Computed values

elementary step AlCl₄* → AlCl₃* + Cl* at the Al/Ni-terminated (110) surface of NiAl | RPBE//rev-vdW-DF2 (remark: this method puts whole depositions too far uphill) | reaction energy with each species adsorbed separately: -0.15 eV
clean Ru(0001), reaction Si(nBu)(OH)3 → Si(nBu)(OH)2* + OH* (Si(nBu)(OH)3 = butyltrihydroxysilane), cell footprint 1.01 nm² | rev-vdW-DF2//r2SCAN+rVV10 (remark: not checked against measurements) | ΔE, separated reactants → adsorbed products: -1.58 eV
a-SiO$_2$ (4.1 OH/nm²), reaction [C4H10O3P]* + Mo(cht)(CO)3 → [C4H10O3P]Mo(cht)(CO)2* + CO (Mo(cht)(CO)3 = tricarbonyl(cycloheptatriene)molybdenum) at a full inhibitor layer of butylphosphonic acid (bound by BuPO3H2 + OH* → PC4H10O3* + H2O; 3.4 per nm²), less one molecule per cell,, cell footprint 1.45 nm² | r2SCAN+rVV10 (remark: not checked against measurements; one patch of a glass that a learned potential made; the separated products may be too high; the slab has a lower form) | E(separated products) − E(separated reactants): 0.52 eV
MoBr$_2$(ads) → MoBr(ads) + Br(ads) on MoSi$_2$(112) (tetragonal, Si termination, O precoverage 12.1 nm⁻²), 1.24 nm² of surface per periodic cell | r2SCAN+rVV10//rev-vdW-DF2 (remark: this method puts whole depositions too far uphill; the surface itself rearranges; a bond is so stretched that an adsorbate may be little more than its pieces; the layer rearranges into a higher form than its reference, and a lower one may exist; the layer has a lower arrangement that the search missed; may include a further rebuilding of the surface; the products may have a lower form, or attract) | reaction energy with each species adsorbed separately: -0.13 eV
the reaction Me-amd* + HI* → HMe-amd* + I* on Cu(111), HMe-amd: N,N'-dimethylacetamidine, Me-amd: N,N'-dimethylacetamidinate | r2SCAN+rVV10//rev-vdW-DF2 (remark: not checked against measurements) | reaction energy with each species adsorbed separately: -1.74 eV
reaction SiHOC(CH3)(CHC(CH3)(O))* → acac* + SiH* on Ni/Si-terminated NiSi(010) (axes b < a < c), acac: acetylacetonate | optB88-vdW//rev-vdW-DF2 (remark: not checked against measurements) | reaction energy with each species adsorbed separately: -0.57 eV
organosilicate glass (SiCOH) with CH2 as a quarter of its bridges (modelled as Si32C16O48H32), reaction Si-O + NH3 → Si-NH2 + H-O of one molecule with one Si-O bond, at one 1.62 Å bond picked for a low transition state, with the attacked Si bonded to 4 O, and the leaving O to 2 Si at an angle of 135° to the bond | r2SCAN on r2SCAN+rVV10 geometries (remark: the same calculation in r2SCAN+rVV10 missed its lab check on reaction energies; the glass is a bond-switching model) | reaction energy ΔE referenced to the isolated molecule and the bare glass, negative if favorable: 0.52 eV
Cu2O(100) with 5.6 bridging OH per nm² (a model of copper's native oxide), reaction O-H* + Mo(C6H6)2 → O-Mo(C6H6)(C6H6·H)*, 1.43 nm² cell | HSE06-D3(BJ)//r2SCAN+rVV10 (remark: not checked against measurements; a structure isn't fully relaxed) | ΔE, separated reactants → adsorbed products: 0.09 eV
amorphous SiO_x (x = 1.5) in a supercell of composition Si$_{44}$O$_{66}$, reaction Si-Si + H2O → Si-OH + H-Si of one molecule with one Si-Si bond, at one representative 2.33 Å bond, attacked Si coordinated to 3 O and 1 Si, leaving Si coordinated to 1 O and 3 Si at 104°, 108° and 114° to that bond | rev-vdW-DF2 on r2SCAN+rVV10 geometries (remark: the same calculation in r2SCAN+rVV10 missed its lab check on reaction energies; the glass is a bond-switching model) | reaction energy ΔE referenced to the isolated molecule and the bare glass, negative if favorable: -0.40 eV
the reaction Hf(HN(CH3)2)(NH2)* → Hf(NH2)* + HN(CH3)2* on Hf/N-terminated HfN(100) | r2SCAN+rVV10//rev-vdW-DF2 (remark: this method puts whole depositions too far uphill; the program warned about an electronic state) | reaction energy with each species adsorbed separately: 0.02 eV
amorphous Si3N4 with 4.3 NH2 and 4.3 NH per nm², reaction N-H* + HfCp2Cl2 → N-Hf(C5H5)2Cl* + HCl (HfCp2Cl2 = dichlorobis(cyclopentadienyl)hafnium) at a full inhibitor layer of acetic acid (bound by AcOH + NH2* → C2H3O2* + NH3; 4.3 per nm²), 1.16 nm² cell | optB88-vdW//r2SCAN+rVV10 (remark: not checked against measurements; its edge-sharing tetrahedra may be unusually reactive; one patch of a glass that a learned potential made; the slab has a lower form) | E(separated products) − E(separated reactants): 1.91 eV
splitting of CHCHCHCHC* into CHCHCHC* and CH* on the C54-TiSi$_2$(111) surface with silicon as the outermost layer | r2SCAN+rVV10//rev-vdW-DF2 (remark: not checked against measurements; the surface itself rearranges) | reaction energy with each species adsorbed separately: 0.09 eV
PF* → F* + P* on Si-terminated NiSi$_2$(111) | optB88-vdW//rev-vdW-DF2 (remark: not checked against measurements) | reaction energy with each species adsorbed separately: -1.86 eV
reaction Pt(CH3)(cod)* → Pt(CH3)* + cod* on Si-terminated PtSi(011) (axes b < a < c), cod: 1,5-cyclooctadiene | r2SCAN+rVV10//rev-vdW-DF2 (remark: this method puts whole depositions too far uphill) | reaction energy with each species adsorbed separately: -0.35 eV
wurtzite CoO(0001) with 5.7 bridging OH per nm² (a model of cobalt's native oxide), reaction [C2H3O2]* + Hf(NMe2)4 → NMe2* + [C2H3O2]Hf(NMe2)3* (Hf(NMe2)4 = tetrakis(dimethylamido)hafnium) at a full inhibitor layer of acetic acid (bound by AcOH + OH* → C2H3O2* + H2O; 5.7 per nm²), 1.40 nm² cell | HSE06-D3(BJ)//r2SCAN+rVV10 (remark: not checked against measurements) | ΔE, separated reactants → adsorbed products: 0.38 eV
CCCC* + C2* formation from open-chain C6* on the Rh(211) slab, chain-C6: a chain of bare carbon atoms | r2SCAN+rVV10//rev-vdW-DF2 (remark: not checked against measurements; the slab's lower magnetic state isn't used) | reaction energy with each species adsorbed separately: -0.84 eV
*SiBr$_2$N(CH$_3$)$_2$ → *SiBrN(CH$_3$)$_2$ + *Br on NbSi$_2$(10$\bar{1}$2) (Si-terminated) | optB88-vdW//rev-vdW-DF2 (remark: not checked against measurements) | reaction energy with each species adsorbed separately: -0.42 eV
reaction AlCpCl2* → AlCpCl* + Cl* on Al-terminated Al3Ti(110) | r2SCAN+rVV10//rev-vdW-DF2 (remark: this method puts whole depositions too far uphill) | reaction energy with each species adsorbed separately: 0.20 eV
the reaction MoO2Cl2* → MoO2Cl* + Cl* on Mo(111) | r2SCAN+rVV10//rev-vdW-DF2 (remark: this method puts whole depositions too far uphill) | reaction energy with each species adsorbed separately: -0.72 eV
elementary step AlCl₃F* + * → AlCl₃* + F* on Al₃Ta(110) with Al termination | r2SCAN+rVV10//rev-vdW-DF2 (remark: this method puts whole depositions too far uphill) | reaction energy with each species adsorbed separately: 0.19 eV
Al(CH$_3$)* → Al* + CH$_3$* on Co(0001) | rev-vdW-DF2 (remark: this method puts whole depositions too far uphill) | reaction energy with each species adsorbed separately: 0.52 eV
a-HfO$_2$ (6.7 OH/nm²), reaction O-H* + MoO2Br2 → O-MoOBr2(OH)*, cell footprint 1.19 nm² | r2SCAN+rVV10 (remark: not checked against measurements; one patch of a glass that a learned potential made) | ΔE, separated reactants → adsorbed products: -1.64 eV
W(C$_2$H$_4$)F$_5$* dissociation into WF$_5$* and C$_2$H$_4$* on W(110) | rev-vdW-DF2 (remark: this method puts whole depositions too far uphill; a bond is so stretched that an adsorbate may be little more than its pieces) | reaction energy with each species adsorbed separately: -1.15 eV
surface reaction HCN(ads) → CH(ads) + N(ads) on the Mo/N termination of β-Mo$_2$N(001) | rev-vdW-DF2 (remark: not checked against measurements) | reaction energy with each species adsorbed separately: -0.95 eV